DFT results

crystal	case	functional	remark	result
one Cs atom on free-standing pristine monolayer 1T-HfSe2	where it lands	r2SCAN+rVV10	this method missed its lab check	d⊥ from the sheet mid-plane 4.26 Å
the aqueous cleavage of the Ge-O bond of Ge(OH)3-OSiH3 (a cluster model of SiGe's oxide) by water (helped by NH3)	3 further explicit waters, etchant at 1 mol/L, associative path	PBE0-D3(BJ)/SMD//B3LYP-D4	this method missed its lab check	largest free energy barrier at 25 °C measured from the reactants or any preceding minimum 36.8 kJ/mol; decadic logarithm of the Eyring–Polanyi rate per bond in s⁻¹ at 25 °C with etchant at 1 mol dm⁻³ 6.4
methylated a-SiO₂ slab modeling SiOCH, bearing 2.8 Si-CH₃ groups and 1.4 OH groups per nm²	reaction O-H* + RuCp2 → O-Ru(C5H5)* + CpH (RuCp2 = bis(cyclopentadienyl)ruthenium), slab cell with a surface area of 1.45 nm²	rev-vdW-DF2//r2SCAN+rVV10	not checked against measurements; one patch of a glass that a learned potential made; the slab may have a lower form	adsorbed-product state energy with respect to the isolated reactants 0.48 eV; ΔE, separated reactants → separated products 1.98 eV; desorption energy of the gaseous by-product 1.50 eV
CuCl₂ surface with (001) orientation	ligand transfer Cl* + H(Me2amd) → Me2amd* + HCl (Me2amd = N,N'-dimethylacetamidinate), which hands Me2amd to a top Cu atom (originally bonded to 4 Cl), A = 1.67 nm² per surface cell	r2SCAN+rVV10	not checked against measurements; a lower magnetic state may exist; a surface atom is also pulled from its site; its electronic state is in doubt; the product has a lower form	E_rxn, isolated reactants to isolated products 1.58 eV; product desorption energy 0.16 eV